{"compound": "orthorhombic Ti2Rh4SiGe", "space_group": "Cmmm, #65", "method": "HISS", "transverse speed of sound in a polycrystal [km/s]": 3.331, "elastic Debye temperature [K]": 466.1}
{"compound": "monoclinic AuAlSe2", "space_group": "C2/c, #15", "method": "DFT (PBEsol)", "transverse speed of sound in a polycrystal [km/s]": 1.913, "elastic Debye temperature [K]": 228.4}
{"compound": "rhombohedral InGa5NP4As", "space_group": "R3, #146", "method": "DFT (PBEsol)", "transverse speed of sound in a polycrystal [km/s]": 3.201, "elastic Debye temperature [K]": 393.3}
{"compound": "monoclinic RbSiH3", "space_group": "P2_1/m, #11", "method": "DFT (PBEsol)", "transverse speed of sound in a polycrystal [km/s]": 1.829, "elastic Debye temperature [K]": 234.5}
{"compound": "triclinic AlPTeSe3", "space_group": "P1, #1", "method": "DFT (PBEsol)", "transverse speed of sound in a polycrystal [km/s]": 1.673, "elastic Debye temperature [K]": 184.5}
{"compound": "VMoIr6", "space_group": "Fm-3m", "method": "PET-OMAD-S (machine-learned potential)", "transverse speed of sound in a polycrystal [km/s]": 3.359, "elastic Debye temperature [K]": 460.5}
{"compound": "RbGeH2", "space_group": "C2", "method": "hybrid DFT (HSE06)", "transverse speed of sound in a polycrystal [km/s]": 1.048, "elastic Debye temperature [K]": 119.3}
{"compound": "VW2N3", "space_group": "P-62c", "method": "DFT (PBEsol)", "transverse speed of sound in a polycrystal [km/s]": 4.229, "elastic Debye temperature [K]": 658.9}
{"compound": "Ba2CuAu", "space_group": "P63/mmc", "method": "DFT (PBEsol)", "transverse speed of sound in a polycrystal [km/s]": 1.165, "elastic Debye temperature [K]": 117.4}
{"compound": "CsCuClI", "space_group": "Cmcm", "method": "DFT (PBEsol)", "transverse speed of sound in a polycrystal [km/s]": 1.334, "elastic Debye temperature [K]": 140.2}
{"compound": "tetragonal Mg2AgPtSb2", "space_group": "P-4m2, #115", "method": "PET-OMAD-S (machine-learned potential)", "transverse speed of sound in a polycrystal [km/s]": 1.911, "elastic Debye temperature [K]": 229.1}
{"compound": "AlPb3", "space_group": "Pm-3m", "method": "PET-OMAD-S (machine-learned potential)", "transverse speed of sound in a polycrystal [km/s]": 0.923, "elastic Debye temperature [K]": 103.0}
{"compound": "HgGaAlTe2SSe", "space_group": "P1", "method": "SevenNet-l3i5+D3(BJ) (machine-learned potential)", "transverse speed of sound in a polycrystal [km/s]": 1.652, "elastic Debye temperature [K]": 181.2}
{"compound": "monoclinic Al2Ga2SnAs2Se", "space_group": "C2, #5", "method": "PET-MAD-S 1.6 (machine-learned potential)", "transverse speed of sound in a polycrystal [km/s]": 2.701, "elastic Debye temperature [K]": 306.2}
{"compound": "orthorhombic Ba3CaSn2Bi2", "space_group": "Fmmm, #69", "method": "DFT (PBEsol)", "transverse speed of sound in a polycrystal [km/s]": 1.723, "elastic Debye temperature [K]": 175.8}
{"compound": "monoclinic La2TaNbO8", "space_group": "Cm, #8", "method": "DFT (PBEsol)", "transverse speed of sound in a polycrystal [km/s]": 2.959, "elastic Debye temperature [K]": 413.5}